First-principles data

HSE06 gives electrons in LiHoO2 in P21/c a Seebeck coefficient at 600 K and a carrier concentration of 1e+18 cm⁻³ of -484 μV/K, a Seebeck coefficient at 600 K and a carrier concentration of 1e+19 cm⁻³ of -289 μV/K and a Seebeck coefficient at 600 K and a carrier concentration of 1e+20 cm⁻³ of -118 μV/K. HSE06 with spin–orbit coupling predicts that holes in AgPN2 in I-42d has a Seebeck coefficient at 600 K and a carrier concentration of 1e+18 cm⁻³ of 750 μV/K, a Seebeck coefficient at 600 K and a carrier concentration of 1e+19 cm⁻³ of 552 μV/K, a Seebeck coefficient at 600 K and a carrier concentration of 1e+20 cm⁻³ of 358 μV/K and a Seebeck coefficient at 600 K and a carrier concentration of 1e+21 cm⁻³ of 190 μV/K. r2SCAN with spin–orbit coupling gives p-type transport in CdIn₄P₄S in R3m (remark: The undoped crystal's own electrons and holes change the coefficient by 10 μV/K or more up to 10¹⁸ per cm³ at 900 K, and the second set's often at heavier doping and lower temperature too. Those values hang on the gap, and on giving electrons and holes the same relaxation time. r2SCAN usually makes a gap too narrow. HSE06 gives these bands a gap of 1.28 eV) a Seebeck coefficient at 600 K and a carrier concentration of 1e+18 cm⁻³ of 573 μV/K, a Seebeck coefficient at 600 K and a carrier concentration of 1e+19 cm⁻³ of 377 μV/K, a Seebeck coefficient at 600 K and a carrier concentration of 1e+20 cm⁻³ of 190 μV/K and a Seebeck coefficient at 600 K and a carrier concentration of 1e+21 cm⁻³ of 66 μV/K. r2SCAN with spin–orbit coupling gives p-type transport in Mg₃TiO₂(BO₃)₂ in Pmc2₁ (remark: The holes are so heavy that they may hop rather than move in bands, which the calculation assumes) a Seebeck coefficient at 600 K and a carrier concentration of 1e+18 cm⁻³ of 838 μV/K, a Seebeck coefficient at 600 K and a carrier concentration of 1e+19 cm⁻³ of 640 μV/K, a Seebeck coefficient at 600 K and a carrier concentration of 1e+20 cm⁻³ of 442 μV/K and a Seebeck coefficient at 600 K and a carrier concentration of 1e+21 cm⁻³ of 241 μV/K. HSE06 with spin–orbit coupling predicts that holes in Rb2LiVO4 in Cmc21 (remark: The holes are so heavy that they may hop rather than move in bands, which the calculation assumes) has a Seebeck coefficient at 600 K and a carrier concentration of 1e+18 cm⁻³ of 802 μV/K, a Seebeck coefficient at 600 K and a carrier concentration of 1e+19 cm⁻³ of 603 μV/K, a Seebeck coefficient at 600 K and a carrier concentration of 1e+20 cm⁻³ of 405 μV/K and a Seebeck coefficient at 600 K and a carrier concentration of 1e+21 cm⁻³ of 207 μV/K. r2SCAN with spin–orbit coupling gives p-type transport in AgAuAl₂O₄ in P-6m2 (remark: The undoped crystal's own electrons and holes change the coefficient by 10 μV/K or more up to 10¹⁸ per cm³ at 600 K and up to 10¹⁹ at 900 K, and the second set's often at heavier doping and lower temperature too. Those values hang on the gap, and on giving electrons and holes the same relaxation time. r2SCAN usually makes a gap too narrow. HSE06 gives these bands a gap of 1.36 eV) a Seebeck coefficient at 600 K and a carrier concentration of 1e+18 cm⁻³ of 580 μV/K, a Seebeck coefficient at 600 K and a carrier concentration of 1e+19 cm⁻³ of 515 μV/K, a Seebeck coefficient at 600 K and a carrier concentration of 1e+20 cm⁻³ of 320 μV/K and a Seebeck coefficient at 600 K and a carrier concentration of 1e+21 cm⁻³ of 140 μV/K. r2SCAN with spin–orbit coupling predicts that conduction-band electrons in Ta₂PdSe₂S₄ in C2/m (remark: The undoped crystal's own electrons and holes change the coefficient by 10 μV/K or more up to 10²¹ per cm³ at 300 K, up to 10²¹ at 600 K and up to 10²¹ at 900 K, and the second set's often at heavier doping and lower temperature too. Those values hang on the overlap, and on giving electrons and holes the same relaxation time. r2SCAN can close a real gap. HSE06 gives these bands no gap) has a Seebeck coefficient at 600 K and a carrier concentration of 1e+18 cm⁻³ of -21 μV/K, a Seebeck coefficient at 600 K and a carrier concentration of 1e+19 cm⁻³ of -21 μV/K, a Seebeck coefficient at 600 K and a carrier concentration of 1e+20 cm⁻³ of -22 μV/K and a Seebeck coefficient at 600 K and a carrier concentration of 1e+21 cm⁻³ of -12 μV/K. r2SCAN with spin–orbit coupling predicts that electrons in BaSi2O5 in C2/c has a Seebeck coefficient at 600 K and a carrier concentration of 1e+18 cm⁻³ of -491 μV/K, a Seebeck coefficient at 600 K and a carrier concentration of 1e+19 cm⁻³ of -295 μV/K and a Seebeck coefficient at 600 K and a carrier concentration of 1e+20 cm⁻³ of -122 μV/K.